First-principles data

1. Rb₂PdO₂ (space group Immm): Boltzmann equation in r²SCAN proportion of κ_L due to wave-like phonon tunnelling at room temperature (Boltzmann equation, r2SCAN) 3.60 %, anisotropy factor κ_lat(max)/κ_lat(min) at room temperature from the BTE with the r2SCAN meta-GGA 10.05, smallest principal value of the lattice thermal conductivity tensor at room temperature from the Boltzmann transport equation with r²SCAN 1.17 W/(m·K), r2SCAN BTE mode-averaged phonon linewidth normalized by frequency at room temperature 3.03 %, r²SCAN-calculated mean κ_ph at room temperature 5.06 W/(m·K)
2. SrZrP₂ (space group R3̄m): Boltzmann equation in r²SCAN proportion of κ_L due to wave-like phonon tunnelling at room temperature (Boltzmann equation, r2SCAN) 1.00 %, r2SCAN BTE mode-averaged phonon linewidth normalized by frequency at room temperature 0.90 %